First-principles data

formula; space group; system; functional; remark; result
Ga2Al6N4Sb3As; Cm, No. 8; +3% uniaxial strain along [010]; r²SCAN; -; "maximum distance from Sb to its first-shell neighbors 2.992 angstrom; mean strain normal to the load axis -0.605 %"
LiYBr4; P2/m, No. 10; -1% uniaxial strain along [010]; rev-vdW-DF2; -; average volume per atom 29 A^3/atom
B2PAs; P3m1; -; GW (G0W0 from PBE); -; calculated band gap E_g 1.6 eV
B4N2PAs; P3m1, No. 156; -; PBEsol; -; average volume per atom 9 A^3/atom
NaHS (sodium hydrosulfide); P4/nmm, No. 129; -; BEEF-vdW; doubtful: it relaxed to a cell whose proportions differ from the given one's by over 8%; "strong-absorption onset (α = 10 μm⁻¹) 4.091 eV; reflectivity at 589 nm 7.526 %; refractive index n (λ = 589 nm) 1.756; k at 589 nm 0.000; refractive index n (λ = 193 nm) 2.058; k at 193 nm 0.758"
BaCu3O4; Cmmm, No. 65; -; HSE06; doubtful; maximum local spin moment 0.646 μ_B
TlFeSe2; C2/m, No. 12; -3% uniaxial strain along [010]; HSE03; "not the ground state; doubtful: this method may have relaxed the cell to another structure than the given one"; electronic DOS in a window of about ±0.2 eV centered on the Fermi energy 0.311 states/eV per atom
V2MoSi2; P4/mbm, No. 127; -; PET-OMat-S (machine-learned potential); -; heat of formation -0.4 eV/atom
LiLuO2; I41/amd; +1.5% biaxial strain in the (110) plane; LDA; -; calculated minimum direct energy gap 3.638 eV
Nb4O5; P42/nmc, No. 137; -2.4% biaxial strain in the (110) plane, other dimensions held; PBEsol; -; "electronic DOS in a window of about ±0.4 eV centered on the Fermi energy 0.280 states/eV per atom; strain-induced change in total energy 26.61 meV atom⁻¹; average in-plane stress (tensile positive) -15.55 GPa"
Ag2SnCl6; R-3, No. 148; -3% biaxial strain in the (0001) plane; rev-vdW-DF2; doubtful; orientationally averaged effective hole mass (harmonic average) 1.704 m₀
TaTi2; Fd-3m; -; PET-OMat-S (machine-learned potential); -; bulk modulus B_0 118 GPa